Compound & Symmetry & Case & Functional & Remark & Result \\
\hline
ordered Rb₀.₂K₀.₈F & - & (110)-oriented film, approx. thickness: 11 Å, orientation: {321} (parent cubic basis), substitution: Cs for outermost K & r2SCAN meta-GGA & - & computed band gap 4.99 eV \\
NiO & Fm-3m & H substituting for O, 1 in 16 & r2SCAN+rVV10 & not the ground state & net spin moment of the cell 31 μB; largest spin moment on one atom 1.694 μB \\
MgTiGa2 & P4/mmm & Sn substituting for Mg, 1 in 8 & r2SCAN meta-GGA & - & density of states within about 0.4 eV of the Fermi level 0.424 states/eV per atom \\
hafnium oxide Hf$_4$O & - & thin film exposing the (010) face, t ≈ 14 Å, outermost Hf atoms replaced with Sn & HSE06 hybrid DFT & - & work function 4.36 eV \\